When In3PAs2 (space group P3m1) (P3m1 order with 33% unlike pairs) is calculated with GFN1-xTB (tight binding), the total energy with respect to the P63mc-ordered phase is -0.510 meV atom⁻¹.